The (110) surface of Y2PdGa in P4/mmm (7.4 Å film) was studied in HISS, where its WF equals 3.38 eV.